First-principles data

- Sc6ZnSe5 (C2/m), (010) surface, 5.7 Å film: r²SCAN average nearest-neighbor distance 2.633 Å, film thickness measured between the outermost atomic centers 4.018 Å, shortest nearest-neighbor distance 2.524 Å
- rutile SnO2 (P42/mnm), (101) surface, 8.0 Å film: HSE surface energy γ 1.64 J/m^2
- intermetallic V$_{2}$MoIr (#225): r²SCAN unit-cell parameter a 6.058 Å
- lead cadmium telluride Pb$_{4}$CdTe$_{5}$ (#12): HSE calculated energy gap 0.91 eV
- (100) intermetallic SrTiIr surface (#129), 6.4 Å thick layer: DFT-LDA DOS within ~0.2 eV of E$_{F}$ 1.254 states/eV per atom
- intermetallic Y$_{5}$Ga$_{2}$Sn (#69), neutral Y vacancy ($\mathrm{V_{Y}}$) (3-fold site), supercell size: 32 atoms, reference: pure elements: PET-OMat-S (machine-learned potential) formation enthalpy 2.15 eV
- lanthanum nickel gallium silicide La$_{2}$Ni$_{4}$GaSi$_{3}$ (#115), neutral Ni vacancy ($\mathrm{V_{Ni}}$) (site 3 of 3), supercell of 30 atoms: HSE12s DOS within ~0.4 eV of E$_{F}$ 0.513 states/eV per atom
- zirconium molybdenum carbide Zr$_{2}$Mo$_{2}$C$_{3}$ (#160), neutral native Zr interstitial ($\mathrm{Zr_{i}}$), supercell size: 28 atoms, reference: pure elements: HSE (remark: doubtful: it includes the strain energy of another functional's geometry) formation enthalpy 3.40 eV
- tantalum tungsten oxide Ta$_{3}$WO$_{6}$ (#146): GGA-PBEsol (remark: doubtful: the cells may differ in a second way, such as a distortion that only some of them made, so their differences needn't come from the stated change) DOS within ~0.4 eV of E$_{F}$ 0.530 states/eV per atom
- SnTiO3 (P21/m): GGA-PBEsol cell volume per atom 14.2 Å3/atom
- tin sulfide SnS$_{2}$ (#122), Sb replacing Sn ($\mathrm{Sb_{Sn}}$), 1 of 10 replaced: PBEsol+D3 net spin magnetization integrated over the cell 1 μB, largest single-site spin moment (m$_{max}$) 0.194 μB
- rubidium gold copper telluride Rb$_{2}$AuCuTe$_{2}$, (100)-oriented film, around 8 Å in thickness, indices relative to the ordered structure's axes: TASK freestanding-film absorptance A(193 nm) 8.227 %
- As$_{2}$InP$_{4}$Se$_{12}$Tl (#1): HSE ρ 4.405 g/cc, average nearest-neighbor distance 2.307 Å, unit-cell parameter a 6.846 Å, lattice parameter b 8.278 Å, c lattice constant 10.27 Å, mean interatomic distance between thallium and its 12 nearest neighbouring atoms 3.701 Å
- titanium rhodium aluminum carbide Ti$_{7}$RhAl$_{4}$C$_{4}$ (#39), distant dopant pair: PET-OMat-S (machine-learned potential) pair association energy (negative favors association) 0.098 eV
- CaPtPdGa2 (P4/nmm): GGA-PBEsol bulk modulus K 109 GPa
- Cu2SiSSe2 (Cmc21), (100) surface, 17.0 Å film: GGA-PBEsol electron affinity χ 3.80 eV
- Ba$_{3}$O$_{14}$Sb$_{4}$Sr (#38): HSE calculated energy gap 0.00 eV
- Sc3Pd2 (R-3), neutral Sc vacancy (5-fold site), 30-atom cell: GGA-PBEsol DOS within ~0.4 eV of E$_{F}$ 1.055 states/eV per atom
- (110) intermetallic TaNi$_{2}$Al$_{3}$ surface (#123), 8.1 Å thick layer: WC DOS within ~0.2 eV of E$_{F}$ 0.607 states/eV per atom
- intermetallic UPd2Al3 (No. 191), neutral missing U atom (v_U), 36-atom supercell, elemental reference states: BEEF-vdW (remark: not the ground state; doubtful: it includes the strain energy of another functional's geometry) formation enthalpy 3.11 eV
- (11-20) CaLaPTe surface (#160), 19.5 Å thick layer: HSE12 calculated E$_{g}$ (direct) 1.524 eV
- Br$_{2}$Cl$_{2}$Mn (#2), neutral Mn vacancy ($\mathrm{V_{Mn}}$), supercell of 30 atoms: r²SCAN+rVV10 net spin magnetization integrated over the cell 15 μB, largest single-site spin moment (m$_{max}$) 3.180 μB
- HP3-S$_{2}$Si, Ni replacing Si ($\mathrm{Ni_{Si}}$), 1 of 8 replaced: SCAN (remark: doubtful: it includes the strain energy of another functional's geometry) ΔE$_{sub}$ 3.08 eV
- intermetallic Co$_{3}$Pd$_{2}$Ni$_{3}$ (#156): SevenNet-l3i5 (machine-learned potential) ΔH$_{f}$ 0.07 eV/atom